Q: What does rMS-RPBEl give for a tetragonal Mo$_{2}$RhNi(100) slab [#139] (7.5 Å thick film) (remark: doubtful: it includes the strain energy of another functional's geometry)?
A: The surface energy is 2.76 J/m².

Task: estimate the HISS+SOC result for a tetragonal SrMg$_{2}$Sn$_{2}$(100) slab [#129] (4.7 Å thick film) (remark: doubtful: it includes the strain energy of another functional's geometry).
Answer: surface energy 0.60 J/m²

Task: estimate the HSE06 hybrid DFT result for an orthorhombic MgGaNO(100) slab [#29] (11.2 Å thick film).
Answer: surface energy 1.60 J/m²

Q: What does HSE06 hybrid DFT give for a tetragonal SrMg$_{2}$PtGe(100) slab [#107] (8.8 Å thick film) (remark: doubtful: it includes the strain energy of another functional's geometry)?
A: The surface energy is 1.01 J/m².

Task: estimate the EAM (force field) result for the (100) surface of MoNi5 [Cmmm] (7.1 Å film).
Answer: surface energy 1.84 J/m²

Q: What does r2SCAN meta-GGA give for the (010) facet of orthorhombic Cu$_{2}$SnS$_{3}$ (dicopper tin trisulfide) [#44] (17.1 Å thick film)?
A: The surface energy is 0.36 J/m².

Task: estimate the MACE-MPA-0 (machine-learned potential) result for a tetragonal AlHfNbO$_{6}$(100) slab [#102] (7.0 Å thick film).
Answer: surface energy 1.02 J/m²

Q: What does DFT (PBEsol) give for the (100) surface of HfZrMo [I4mm] (6.7 Å film) (remark: doubtful: the cells may differ in a second way, such as a distortion that only some of them made, so their differences needn't come from the stated change)?
A: The surface energy is 2.17 J/m².